According to GAM, the strontium magnesium zinc germanide SrMgZn$_{2}$Ge$_{2}$ [#164] (remark: doubtful: it includes the strain energy of another functional's geometry) has an enthalpy of formation of 0.02 eV per atom.
According to r2SCAN, Fe4PdNi5 [Pmmm] (remark: doubtful: it includes the strain energy of another functional's geometry) has an enthalpy of formation of -0.08 eV per atom.
At the OFR2 level, the tantalum titanium vanadium carbide Ta$_{3}$TiVC$_{5}$ [#107] (remark: doubtful: it includes the strain energy of another functional's geometry) shows an enthalpy of formation of -0.76 eV per atom.
According to SevenNet-0 (machine-learned potential), intermetallic Ni$_{4}$Cu$_{3}$Al [#139] has an enthalpy of formation of -0.19 eV per atom.
At the optPBE-vdW level, LuHCl [#166] shows an enthalpy of formation of -1.47 eV per atom.
At the r2SCAN level, intermetallic Lu$_{3}$Au$_{5}$ [#189] shows an enthalpy of formation of -0.86 eV per atom.
At the PET-OMat-S+D3(BJ) (machine-learned potential) level, GeSbSe$_{3}$ [#148] shows an enthalpy of formation of -0.25 eV per atom.
According to PET-OMat-S (machine-learned potential), intermetallic Ti$_{4}$In$_{3}$ [#176] has an enthalpy of formation of -0.08 eV per atom.